First-principles data

An In atom (neighbours O at 2.03, 2.06, 2.07 and 2.08 Å; nearest metal In at 3.36 Å; 5.95 Å from the defect) at an O vacancy holding one H (charge 0; as H on metal; the missing O was bonded to 2 Ga and 1 Zn; nearest metals Ga at 1.8 Å, Ga at 1.8 Å, In at 3.0 Å, Zn at 3.1 Å and Zn at 4.0 Å) in InGaZnO4 (amorphous, low density, 5.24 g/cm³) was studied in DFT-r2SCAN (remark: not checked against measurements; a learned potential made the glass; this method's Ga and In couplings were 30 to 70% too small in two measured radicals; the isotropic part lacks core polarization; this form is never the stable one in HSE06), where its isotropic hyperfine interaction with the indium-115 nucleus equals 52.7 MHz, its A_min(¹¹⁵In) (hyperfine principal value of smallest magnitude) equals 51.9 MHz, its ¹¹⁵In hyperfine coupling tensor principal component (intermediate in magnitude) equals 52.0 MHz and its principal ¹¹⁵In hyperfine coupling constant of greatest magnitude equals 54.3 MHz.
Within HSE06 on r2SCAN geometries, an In atom (neighbours O at 2.06, 2.09, 2.11, 2.23 and 2.23 Å; nearest metal Ga at 3.00 Å; 3.19 Å from the defect) at an O vacancy with one H 3.5 Å away (charge 0; as H on metal; the missing O was bonded to 1 Ga and 3 Zn; the metals nearest to the vacant site are Zn at 1.6 Å, Zn at 2.0 Å, Zn at 2.0 Å, Zn at 2.2 Å and Zn at 3.2 Å) in amorphous mixed oxide of indium, gallium and zinc in the atomic proportions 2:1:3 (remark: not checked against measurements; a learned potential made the glass; this method's Ga and In couplings were 30 to 70% too small in two measured radicals; the isotropic part lacks core polarization; this form is never the stable one in HSE06) is found to have an isotropic hyperfine interaction with the indium-115 nucleus of 96.0 MHz, an A_min(¹¹⁵In) (hyperfine principal value of smallest magnitude) of 86.0 MHz, a ¹¹⁵In hyperfine coupling tensor principal component (intermediate in magnitude) of 87.0 MHz and a principal ¹¹⁵In hyperfine coupling constant of greatest magnitude of 116 MHz.
Within DFT-r2SCAN, an In atom (neighbours O at 2.10, 2.11, 2.12, 2.18 and 2.19 Å; nearest metal Zn at 3.03 Å; 5.19 Å from the defect) at an O vacancy with one H 2.5 Å away (charge 0; as H on metal; the missing O was bonded to 1 In, 1 Ga and 2 Zn; the metals nearest to the vacant site are Ga at 1.8 Å, Zn at 2.1 Å, In at 2.4 Å, Zn at 2.5 Å and Ga at 3.3 Å) in amorphous mixed oxide of indium, gallium and zinc in the atomic proportions 1:1:4 (remark: not checked against measurements; a learned potential made the glass; this method's Ga and In couplings were 30 to 70% too small in two measured radicals; the isotropic part lacks core polarization; this form is never the stable one in HSE06) is found to have an isotropic hyperfine interaction with the indium-115 nucleus of 44.3 MHz, an A_min(¹¹⁵In) (hyperfine principal value of smallest magnitude) of 43.0 MHz, a ¹¹⁵In hyperfine coupling tensor principal component (intermediate in magnitude) of 43.2 MHz and a principal ¹¹⁵In hyperfine coupling constant of greatest magnitude of 46.7 MHz.
An In atom (neighbours O at 2.09, 2.09, 2.16 and 2.24 Å; H at 2.23 Å; nearest metal Ga at 2.83 Å; 2.1 Å from the defect) at an O vacancy with one H 3.0 Å away (charge 0; as H on metal; the missing O was bonded to 2 In, 1 Ga and 1 Zn; the metals nearest to the vacant site are In at 2.0 Å, In at 2.1 Å, In at 2.5 Å, Zn at 2.6 Å and Ga at 3.2 Å) in amorphous mixed oxide of indium, gallium and zinc in the atomic proportions 3:1:1 was studied in LAK on r2SCAN geometries (remark: not checked against measurements; a learned potential made the glass; the isotropic part lacks core polarization; this form is never the stable one in HSE06), where its isotropic hyperfine interaction with the indium-115 nucleus equals 1259 MHz, its A_min(¹¹⁵In) (hyperfine principal value of smallest magnitude) equals 1211 MHz, its ¹¹⁵In hyperfine coupling tensor principal component (intermediate in magnitude) equals 1213 MHz and its principal ¹¹⁵In hyperfine coupling constant of greatest magnitude equals 1354 MHz.
An In atom (neighbours O at 2.00, 2.06, 2.08 and 2.09 Å; nearest metal Zn at 3.03 Å; 2.82 Å from the defect) at an O vacancy with one H 3.5 Å away (charge 0; as H on metal; the missing O was bonded to 3 In; the metals nearest to the vacant site are In at 2.0 Å, In at 2.3 Å, In at 2.5 Å, In at 2.8 Å and Zn at 3.4 Å) in amorphous In-Ga-Zn oxide (In:Ga:Zn = 5:1:6) was studied in HSE06 on r2SCAN geometries (remark: not checked against measurements; a learned potential made the glass; it may ionize in a larger cell; this method's Ga and In couplings were 30 to 70% too small in two measured radicals; the isotropic part lacks core polarization; this form is never the stable one in HSE06), where its isotropic hyperfine interaction with the indium-115 nucleus equals 48.4 MHz, its A_min(¹¹⁵In) (hyperfine principal value of smallest magnitude) equals 44.3 MHz, its ¹¹⁵In hyperfine coupling tensor principal component (intermediate in magnitude) equals 45.1 MHz and its principal ¹¹⁵In hyperfine coupling constant of greatest magnitude equals 55.8 MHz.
Within LAK on r2SCAN geometries, an In atom (neighbours O at 2.10, 2.11, 2.12, 2.13, 2.21 and 2.40 Å; nearest metal Ga at 3.13 Å; 4.81 Å from the defect) at an O vacancy (charge +1; the missing O was bonded to 1 In and 2 Ga; nearest metals Ga at 1.6 Å, In at 1.8 Å, Ga at 2.6 Å, Ga at 3.3 Å and In at 3.4 Å) in amorphous oxide of In and Ga in the atomic ratio 1:2 (remark: not checked against measurements; a learned potential made the glass; the isotropic part lacks core polarization; this form is never the stable one in HSE06) is found to have an isotropic hyperfine interaction with the indium-115 nucleus of 56.0 MHz, an A_min(¹¹⁵In) (hyperfine principal value of smallest magnitude) of 52.7 MHz, a ¹¹⁵In hyperfine coupling tensor principal component (intermediate in magnitude) of 53.0 MHz and a principal ¹¹⁵In hyperfine coupling constant of greatest magnitude of 62.3 MHz.
Within HSE06 on r2SCAN geometries, an In atom (neighbours O at 2.10, 2.12, 2.15 and 2.21 Å; H at 1.80 Å; nearest metal Zn at 3.03 Å; 1.8 Å from the defect) at an O vacancy with one H 2.4 Å away (charge 0; as H on metal; the missing O was bonded to 2 In, 1 Ga and 1 Zn; the metals nearest to the vacant site are In at 2.0 Å, In at 2.1 Å, Ga at 2.2 Å, Zn at 2.5 Å and Zn at 3.6 Å) in amorphous In-Ga-Zn oxide (In:Ga:Zn = 1:3:2) (remark: not checked against measurements; a learned potential made the glass; this method's Ga and In couplings were 30 to 70% too small in two measured radicals; the isotropic part lacks core polarization; this form is never the stable one in HSE06) is found to have an isotropic hyperfine interaction with the indium-115 nucleus of 90.0 MHz, an A_min(¹¹⁵In) (hyperfine principal value of smallest magnitude) of 83.0 MHz, a ¹¹⁵In hyperfine coupling tensor principal component (intermediate in magnitude) of 84.0 MHz and a principal ¹¹⁵In hyperfine coupling constant of greatest magnitude of 104 MHz.
Within HSE06 on r2SCAN geometries, an In atom (neighbours O at 2.09, 2.09, 2.16, 2.24, 2.24 and 2.29 Å; nearest metal Ga at 3.02 Å; 4.97 Å from the defect) at an O vacancy with one H 2.3 Å away (charge 0; as H on metal; the missing O was bonded to 1 Ga and 2 Zn; the metals nearest to the vacant site are Ga at 1.7 Å, Zn at 1.8 Å, Zn at 2.2 Å, Zn at 2.6 Å and Ga at 3.2 Å) in amorphous mixed oxide of indium, gallium and zinc in the atomic proportions 1:3:6 (remark: not checked against measurements; a learned potential made the glass; this method's Ga and In couplings were 30 to 70% too small in two measured radicals; the isotropic part lacks core polarization; this form is never the stable one in HSE06) is found to have an isotropic hyperfine interaction with the indium-115 nucleus of 87.0 MHz, an A_min(¹¹⁵In) (hyperfine principal value of smallest magnitude) of 84.0 MHz, a ¹¹⁵In hyperfine coupling tensor principal component (intermediate in magnitude) of 84.0 MHz and a principal ¹¹⁵In hyperfine coupling constant of greatest magnitude of 92.0 MHz.
An In atom (neighbours O at 2.09, 2.09, 2.11, 2.20 and 2.26 Å; nearest metal Zn at 3.21 Å; 4.7 Å from the defect) at an O vacancy holding one H (charge 0; as H on metal; the missing O was bonded to 3 In; nearest metals In at 2.0 Å, In at 2.3 Å, Zn at 2.8 Å, In at 2.8 Å and Zn at 3.2 Å) in amorphous In-Zn oxide (In:Zn = 1:1) was studied in HSE06 on r2SCAN geometries (remark: not checked against measurements; a learned potential made the glass; it may ionize in a larger cell; this method's Ga and In couplings were 30 to 70% too small in two measured radicals; the isotropic part lacks core polarization; this form is never the stable one in HSE06), where its isotropic hyperfine interaction with the indium-115 nucleus equals 71.4 MHz, its A_min(¹¹⁵In) (hyperfine principal value of smallest magnitude) equals 69.4 MHz, its ¹¹⁵In hyperfine coupling tensor principal component (intermediate in magnitude) equals 69.7 MHz and its principal ¹¹⁵In hyperfine coupling constant of greatest magnitude equals 75.2 MHz.
Within LAK on r2SCAN geometries, an In atom (neighbours O at 2.12, 2.15, 2.16, 2.20, 2.22 and 2.26 Å; nearest metal Ga at 3.09 Å; 4.85 Å from the defect) at an O vacancy holding one H (charge 0; as H on metal; the missing O was bonded to 1 In and 2 Ga; nearest metals Ga at 1.9 Å, In at 2.2 Å, Ga at 2.3 Å, Ga at 3.1 Å and Ga at 3.5 Å) in amorphous oxide of In and Ga in the atomic ratio 1:5 (remark: not checked against measurements; a learned potential made the glass; the isotropic part lacks core polarization; this form is never the stable one in HSE06) is found to have an isotropic hyperfine interaction with the indium-115 nucleus of 80.9 MHz, an A_min(¹¹⁵In) (hyperfine principal value of smallest magnitude) of 78.2 MHz, a ¹¹⁵In hyperfine coupling tensor principal component (intermediate in magnitude) of 78.5 MHz and a principal ¹¹⁵In hyperfine coupling constant of greatest magnitude of 85.9 MHz.
Within LAK on r2SCAN geometries, an In atom (neighbours O at 2.11, 2.16, 2.17, 2.17, 2.27 and 2.36 Å; nearest metal In at 3.02 Å; 4.2 Å from the defect) at an O vacancy holding one H (charge 0; as H on metal; the missing O was bonded to 1 In and 2 Ga; nearest metals Ga at 1.7 Å, In at 2.2 Å, Ga at 2.4 Å, Ga at 3.4 Å and Ga at 3.8 Å) in amorphous mixed oxide of indium, gallium and zinc in the atomic proportions 2:3:1 (remark: not checked against measurements; a learned potential made the glass; the isotropic part lacks core polarization; this form is never the stable one in HSE06) is found to have an isotropic hyperfine interaction with the indium-115 nucleus of 75.3 MHz, an A_min(¹¹⁵In) (hyperfine principal value of smallest magnitude) of 72.6 MHz, a ¹¹⁵In hyperfine coupling tensor principal component (intermediate in magnitude) of 72.8 MHz and a principal ¹¹⁵In hyperfine coupling constant of greatest magnitude of 80.7 MHz.
Within DFT-r2SCAN, an In atom (neighbours O at 2.08, 2.20, 2.23 and 2.31 Å; nearest metal Ga at 2.91 Å; 1.47 Å from the defect) with the most spin in its sphere at an O vacancy with one H 3.8 Å away (charge 0; as H on metal; the missing O was bonded to 1 In and 2 Ga; the metals nearest to the vacant site are In at 1.5 Å, Ga at 1.8 Å, Zn at 2.3 Å, Ga at 2.8 Å and Zn at 3.7 Å) in amorphous mixed oxide of indium, gallium and zinc in the atomic proportions 1:2:1 (remark: not checked against measurements; a learned potential made the glass; this method's Ga and In couplings were 30 to 70% too small in two measured radicals; the isotropic part lacks core polarization; this form is never the stable one in HSE06) is found to have an isotropic hyperfine interaction with the indium-115 nucleus of 3006 MHz, an A_min(¹¹⁵In) (hyperfine principal value of smallest magnitude) of 2925 MHz, a ¹¹⁵In hyperfine coupling tensor principal component (intermediate in magnitude) of 2931 MHz and a principal ¹¹⁵In hyperfine coupling constant of greatest magnitude of 3162 MHz.
Within HSE06 on r2SCAN geometries, an In atom (neighbours O at 2.11, 2.14, 2.19, 2.21, 2.33 and 2.45 Å; nearest metal Ga at 3.04 Å; 4.19 Å from the defect) at an O vacancy holding one H (charge 0; as H on metal; the missing O was bonded to 2 Ga and 1 Zn; nearest metals Ga at 1.8 Å, Ga at 1.9 Å, Zn at 2.1 Å, Zn at 3.5 Å and In at 3.7 Å) in amorphous mixed oxide of indium, gallium and zinc in the atomic proportions 1:4:1 (remark: not checked against measurements; a learned potential made the glass; it may ionize in a larger cell; this method's Ga and In couplings were 30 to 70% too small in two measured radicals; the isotropic part lacks core polarization; this form is never the stable one in HSE06) is found to have an isotropic hyperfine interaction with the indium-115 nucleus of 53.0 MHz, an A_min(¹¹⁵In) (hyperfine principal value of smallest magnitude) of 52.3 MHz, a ¹¹⁵In hyperfine coupling tensor principal component (intermediate in magnitude) of 52.5 MHz and a principal ¹¹⁵In hyperfine coupling constant of greatest magnitude of 54.1 MHz.
Within LAK on r2SCAN geometries, an In atom (neighbours O at 2.02, 2.14, 2.21, 2.22, 2.37 and 2.51 Å; nearest metal In at 3.25 Å; 4.41 Å from the defect) at an O vacancy with one H 2.5 Å away (charge 0; as H on metal; the missing O was bonded to 3 In and 1 Zn; the metals nearest to the vacant site are In at 2.0 Å, In at 2.4 Å, In at 2.5 Å, In at 2.5 Å and Zn at 3.7 Å) in amorphous oxide of In and Zn in the atomic ratio 5:1 (remark: not checked against measurements; a learned potential made the glass; it may ionize in a larger cell; the isotropic part lacks core polarization; this form is never the stable one in HSE06) is found to have an isotropic hyperfine interaction with the indium-115 nucleus of 51.4 MHz, an A_min(¹¹⁵In) (hyperfine principal value of smallest magnitude) of 49.2 MHz, a ¹¹⁵In hyperfine coupling tensor principal component (intermediate in magnitude) of 49.7 MHz and a principal ¹¹⁵In hyperfine coupling constant of greatest magnitude of 55.4 MHz.